Simulation summary

Compound, Case, Functional, Remark, "Core-level Hf 4f7/2 binding energy (from the vacuum level of the adsorbate-free surface, calibrated to one measured line) [eV]"
hydroxylated (-111) surface of monoclinic HfO2 with 2.3 terminal and 2.3 bridging OH groups per nm², "surface Hf atom (bonded to 6 O, and to O of the adsorbate; 1.5 Å below the adsorbate-free surface's top heavy atom) beside the adsorbed product of the step O-MoCl4* + H2O → O-MoCl3(OH)* + HCl (earlier: MoCl5 binds at O-H and loses Cl as HCl), surface coverage 0.76 nm⁻²", r2SCAN ΔSCF on r2SCAN+rVV10 geometries, "its lab check passed, but had no case like this; its calibration, in a metal, may not carry over; the product may have lower forms; less sure for a transition metal in a compound", 21.63